{"compound": "Zn2SnO4 (P4122) with W on 6.25% of the Sn sites (7.7×10²⁰ cm⁻³)", "system": "periodic array of neutral dopants, at the undoped r2SCAN lattice, no spin-orbit coupling", "method": "r²SCAN", "remark": "not checked against measurements; dopant states pin the Fermi level, so the carrier count is an estimate", "E − E_VBM of the second-lowest majority-spin W d level in the conduction band, band average [eV]": 2.99, "lower edge of the second-lowest majority-spin W d resonance in the conduction band relative to the valence band maximum [eV]": 2.99, "top of the second-lowest majority-spin W d level in the conduction band above the valence band edge [eV]": 3.01, "filling of the second-lowest majority-spin W d level in the conduction band [%]": 1, "W-projected weight of the second-lowest majority-spin W d level within the conduction band [%]": 71}